DFT results

## W_4/Gr, no reaction with the surface
rev-vdW-DF2 results
remark: the same calculation in r2SCAN+rVV10 missed its lab check
energy change on going from the flat-lying to the heaped or upright form: -1.00 eV

## adsorbed Au 6-mer on clean rutile-type TiO2(110), no reaction with the surface
HSE06+D3(BJ)//r2SCAN+rVV10 results
remark: the same calculation in r2SCAN+rVV10 missed its lab check; depends on the slab's thickness
energy change on going from the flat-lying to the heaped or upright form: -0.13 eV